First-principles data

Pt2SSe3 [P2/m, monoclinic] by PET-OMat-S (machine-learned potential) (remark: doubtful: it includes the strain energy of another functional's geometry) => formation enthalpy -0.38 eV/atom
aluminium tantalate [Pbcn, orthorhombic] by PBE (remark: doubtful: it includes the strain energy of another functional's geometry) => formation enthalpy -2.93 eV/atom